DFT results

MnZr$_{15}$O$_{32}$ [P1] by r2SCAN (remark: without LO-TO splitting) -> top optical phonon 780 cm⁻¹
Li$_3$Cu$_6$Al [P2$_1$/m] by PBEsol -> volume 12 Å³ per atom
InSiTe$_3$ [R$\bar{3}$] by r2SCAN+rVV10 -> volume 31 Å³ per atom
Sc$_5$Sb$_4$Se [Immm] by r2SCAN+rVV10 -> bulk modulus 75 GPa
Sr$_8$CaAg$_6$ [R$\bar{3}$] by r2SCAN -> net moment 0.0 μB per atom
Cu$_2$ZnGeTe$_4$ [I$\bar{4}$2m], neutral tellurium-site vacancy (V$_{Te}$) by r2SCAN+rVV10 -> change of the net moment by a vacancy 0.00 μB
Y2PdGe [P21/m] by r2SCAN+rVV10 -> volume 23 Å³ per atom
Heusler Ru$_2$TiSn by r2SCAN -> density 10.02 g/cm³, energy above competing phases -137 meV/atom, cohesive energy 5.78 eV/atom
K$_2$Pb(SeO$_4$)$_2$ [R$\bar{3}$m] by HSE06 -> theoretical band gap 5.3 eV
Zr$_2$TiO$_6$ [P4$_2$/mnm] by G0W0@r2SCAN (with r2SCAN's spin-orbit coupling added) -> theoretical least direct gap by G0W0 with spin-orbit coupling 4.53 eV, theoretical excess of the least direct gap over the band gap by G0W0 with spin-orbit coupling 0.06 eV
Sr$_2$SiTe$_2$Se$_2$ [P2$_1$/m] by a learned potential, harmonic, on a structure that the potential relaxed and DFT didn't -> lowest optical phonon at Γ (negative if imaginary) by a learned potential 25 cm⁻¹, highest phonon at Γ without the LO shift by a learned potential 419 cm⁻¹, lowest phonon among the waves that double the cell (negative if imaginary) by a learned potential 21 cm⁻¹, most imaginary phonon (negative, or 0 if there is none) by a learned potential 0 cm⁻¹, top of the phonon spectrum by a learned potential 428 cm⁻¹, mean phonon frequency by a learned potential 144 cm⁻¹
Ra7Co6O19 [C2/m] by r2SCAN (on a learned potential's structures, which DFT didn't relax again where its forces were small, with any size correction from that potential's own relaxations) (remark: here with no correction for the supercell's size) -> migration barrier for O by vacancies along the easiest path 0.80 eV
Mn$_2$B$_3$(010) [Cmcm], NM calculation by r2SCAN -> surface energy 2.4 J/m²
Fe$_9$Co$_7$ [Pm$\bar{3}$m], zinc interstitial defect (Zn$_{i}$) by r2SCAN -> voltage for one added Zn atom -3.12 V, volume that one added Zn atom takes up 21.6 Å³, change of the cell's net moment with one Zn atom added -1.29 μB
Mg7Ga [Pmmn] by r2SCAN -> theoretical band gap 0.0 eV
FeAl$_2$B$_2$ [P4/mbm] by r2SCAN -> density 4.59 g/cm³, energy above competing phases 61 meV/atom, cohesive energy 4.97 eV/atom, states at Fermi level 0.30 per eV per atom
Ca$_4$Pd$_3$Cu [Pmm2] by r2SCAN -> theoretical band gap 0.0 eV
Ag$_2$CuPSe$_4$ [I$\bar{4}$] by DD-r2SCANH with spin-orbit coupling -> theoretical band gap 1.1 eV
In$_{24}$GaAl$_7$N$_{32}$(001) [P1] by r2SCAN -> surface energy 1.6 J/m²
SrTb$_2$O$_4$(001) [Pnma] by r2SCAN -> adsorption energy of CO on a metal or metalloid ion -0.43 eV
La$_2$Bi$_4$O$_9$ [C2] by G0W0@r2SCAN -> theoretical band gap by G0W0 2.66 eV
MoIr$_5$(131) [Cmmm] by the study of adsorption in the RPA (on RPBE's orbitals and structures) -> energy of CO on one atom less that at its best other site, in the RPA -0.42 eV
CdSiF$_6$ [R$\bar{3}$] by r2SCAN -> bulk modulus 27 GPa
TiMoB$_2$ [Amm2] by r2SCAN+rVV10 -> shear modulus 229 GPa, Young's modulus 541 GPa